{"formula": "Os₂Al₃", "sg": "I4/mmm, no. 139", "case": "free-standing 0.99 nm diameter [110] nanowire, 25 atoms/cell, cell formula Al₁₅Os₁₀", "xc": "RPBE on rescaled r2SCAN geometries", "remark": "partly reconstructed from the ideal cut; functionals differ widely on its moments", "largest atomic moment, m_max [Bohr magnetons]": 0.00}
{"formula": "gallium nitride (GaN)", "case": "S dopant on a N site complexed with a N vacancy defect, charge-state-specific ground-state geometry", "xc": "DD-r2SCAN", "remark": "the pair may not be bound; not checked against measurements", "lowest of the three principal elastic dipole components, charge +2, Fermi level pinned to the VBM (positive = lattice dilation) [eV]": 13.4, "second-largest principal value of the elastic dipole tensor Pij at q = +2 with the Fermi level at the valence band edge (positive sign for expansion) [eV]": 15.9, "highest principal component of the elastic dipole tensor, P_max (charge state +2, Fermi level at the valence band maximum, positive for expansion of the host) [eV]": 18.9}
{"formula": "perovskite superlattice with SrTiO₃ and CaTiO₃ layered parallel to the (001) plane", "case": "1 and 3 cation planes in turn, stress-free, space group Pmc21", "xc": "r2SCAN+rVV10", "remark": "not checked against measurements", "calculated E_gap [eV]": 2.79}
{"formula": "rhodium silicide (RhSi)", "sg": "Pnma, no. 62", "case": "vacancy-mediated migration of Hf, substitutional on the Rh site, paired with a Rh vacancy, b < a < c setting", "xc": "RPBE on r2SCAN geometries", "remark": "not checked against measurements; may not be converged with the cell's size", "solute–vacancy binding energy (positive = attractive) [eV]": 0.36}
{"formula": "heavily bismuth-doped ZnO (P63mc, 2.78% of the zinc replaced, 1.2×10²¹ dopant atoms/cm³)", "case": "periodic neutral impurities, r2SCAN lattice of the undoped host", "xc": "r2SCAN meta-GGA", "remark": "not checked against measurements", "mean normal strain (εxx + εyy + εzz)/3 on freeing the cell [%]": 0.640, "lattice strain parallel to c on releasing the cell constraint [%]": 0.796, "eigenstrain perpendicular to the c axis [%]": 0.561, "solute lattice expansion coefficient (linear strain per solute number density) [Å3]": 5.44, "calculated bandgap shift caused solely by the dopants' lattice strain [eV]": -0.031}
{"formula": "adsorbate-free Cu(110)", "case": "C atom (in C2H6Al; bonded to 3 H and Al, and to Cu of the surface) of the adsorbed product of the step AlMe3 → AlMe2* + Me*, θ = 0.93 nm⁻²", "xc": "r2SCAN+rVV10", "remark": "the product may have lower forms", "shortest C–H bond [Å]": 1.09, "largest bond length d(C–H) [Å]": 1.11, "C-Al bond distance [Å]": 2.04, "C–Cu bond length to the surface [Å]": 2.27, "vertical offset Δz from the highest non-H atom of the pre-adsorption surface [Å]": 2.3}
{"formula": "single N atom inserted into amorphous Ru₇₀Ta₃₀", "case": "in one cell, at the highest saddle of the easiest endless path, with nearby atoms Ru 1.99, Ru 2.07, Ru 2.07, Ta 2.09, Ta 2.09, Ta 2.66 Å away", "xc": "r2SCAN meta-GGA", "remark": "a learned potential made the glass; no mode is imaginary here, as the unstable one also moves the host", "nitrogen vibrational wavenumber in the fixed host (lowest of three modes) [1/cm]": 269, "second-highest of the three vibrational frequencies of N in the frozen host [1/cm]": 522, "highest of the three normal-mode frequencies of nitrogen in a rigid host [1/cm]": 581}
{"formula": "vacuum-separated Hf₀.₅Zr₀.₅O₂ (101) slab containing 3 cation planes and constructed from the tetragonal structure (space group P42/nmc)", "case": "indexed with a = 3.6 Å, b = 3.6 Å, c = 5.2 Å, Hf and Zr on alternating planes, each surface with 4 × (2 F in place of one O) per 45 Å²", "xc": "PBEsol on r2SCAN+rVV10 geometries", "remark": "not checked against measurements; it may have no barrier to the lower form; only metastable", "surface formation energy (mean of both faces, relative to the crystal and free HF and H2O at 0 K) [J/m²]": -0.62, "relative energy ΔE with the bulk m-phase (P21/c) and isolated HF and H₂O at 0 K as reference states [meV per cation]": -186.1, "size of the vacuum-level shift from one face to the other [eV]": 0.05}
{"formula": "silicon (Si)", "case": "C at a substitutional site complexed with In at a substitutional site, M_tot = 1 μ_B at q = 0, M_tot = 0 μ_B at q = -1", "xc": "HSE06 hybrid DFT", "remark": "depends on the cell's size; such energies were too low in their lab check", "vertical emission energy for radiative electron capture at charge state 0 [eV]": 0.98, "optical ionization energy (vertical) for hole detrapping from charge 0 [eV]": 0.16}
{"formula": "amorphous gallium-zinc oxide (1:1 Ga:Zn)", "case": "O atom (neighbours Ga at 1.90 Å (which has 3 O), Ga at 1.95 Å (4 O), Zn at 1.99 Å (4 O), Zn at 2.15 Å (4 O); 1.58 Å from the defect) at an O vacancy (charge +1; the missing O was bonded to 2 Ga and 1 Zn; nearest metals Ga at 1.6 Å, Ga at 2.0 Å, Zn at 2.4 Å, Zn at 3.1 Å and Zn at 3.2 Å)", "xc": "LAK on r2SCAN geometries", "remark": "not checked against measurements; a learned potential made the glass; this form is never the stable one in HSE06", "A_iso(¹⁷O) [MHz]": -49.6, "principal ¹⁷O HFCC (smallest in magnitude) [MHz]": -39.7, "intermediate-magnitude principal value of the ¹⁷O hyperfine tensor [MHz]": -40.0, "oxygen-17 principal hyperfine parameter A of largest magnitude [MHz]": -69.0}
{"formula": "clean (001) surface of monoclinic ZrO₂", "case": "ordered monolayer of the thiol C6H6S (R-SH → RS* + H*, R = phenyl, H* on a surface anion)", "xc": "r2SCAN+rVV10 on rev-vdW-DF2 geometries", "remark": "not checked against measurements; the surface may rebuild to a lower form; a small difference, which magnifies errors", "ΔE per added molecule (2.48 → 3.73 molecules/nm², ΔE < 0 favorable) [eV]": -1.4}
{"formula": "monoclinic gallium(III) oxide", "case": "vanadium dopant on a Ga site, Ga site surrounded by 4 O atoms averaging 1.84 Å away, m_tot(q = +2) = 0 μB, m_tot(q = +1) = 1 μB, q = +1 not in its ground-state configuration", "xc": "r2SCAN meta-GGA", "remark": "this method missed its lab check", "double donor level (+2/+1) above Ev [eV]": 1.47, "double donor level (+2/+1) below Ec [eV]": 1.55}
{"formula": "antimony replacing one titanium atom 4.2 Å below the silicon-terminated (021) face of C49-TiSi₂", "case": "a<c<b cell choice", "xc": "r2SCAN+rVV10 on rescaled rev-vdW-DF2 geometries", "remark": "the same calculation in rev-vdW-DF2 missed its lab check on pure metals; the real surface would probably be partly covered by its own adatoms; reference state: metastable, as a structure with a displaced host atom lies over 1 eV lower", "segregation energy relative to the equivalent site 4.5 Å below the surface (negative if this site is favored) [eV]": 0.31}
{"formula": "Al/Ta co-substituted Pca2₁ Hf₀.₅Zr₀.₅O₂ (Al on 6.25% of cation sites, Ta on 6.25% of cation sites)", "case": "ε = 0% (biaxial), (001) film, Hf₁₄Zr₁₄Al₂Ta₂O₆₄ SQS supercell, uniform P reversal, oxygen moving across the cation planes via a Pbcm structure", "xc": "r2SCAN meta-GGA", "remark": "the same calculation in r2SCAN+rVV10 missed its lab check; real films switch at far lower fields", "intrinsic coercive field from the maximum slope of the switching path, forward [MV/cm]": 16.6, "Ec,int from the path's maximum slope, backward direction [MV/cm]": 17.7}
{"formula": "indium nitride (InN)", "case": "Hf dopant on an In site, +1 charge state, excluding phonon scattering by free carriers, isotropic average", "xc": "HSE06 (partly with r2SCAN force constants) + T-matrix and Boltzmann transport", "remark": "the same calculation in r2SCAN missed its lab check on dopants that give free carriers; the defect's scattering is probably a little low", "κ_lat(300 K) at a defect concentration of 1×10¹⁷ cm⁻³ [W/m-K]": 132, "κL at 300 K with 1 × 10¹⁸ defects/cm³ [W/m-K]": 132, "lattice heat conductivity for 1 × 10¹⁹ defects per cubic centimeter at 300 K [W/m-K]": 128, "κL at 300 K with 1 × 10²⁰ defects/cm³ [W/m-K]": 103, "lattice thermal conductivity at 300 K for a defect concentration of 1 × 10²¹ cm⁻³ [W/m-K]": 47.2}
{"formula": "SiO₂-covered 4H-SiC(11̄00)", "case": "C atom (bonded to 4 Si at 1.89 to 1.99 Å; 3.0 Å from the defect's centre; 1.9 Å into the 4H-SiC from the interface) at a C vacancy (charge 0; 3.7 Å into the 4H-SiC from the interface) in a stack", "xc": "HSE06 ΔSCF", "remark": "atoms' shifts narrowly missed their lab check; one small model of the interface", "defect-induced shift in the C 1s binding energy of the same atom [eV]": 0.21}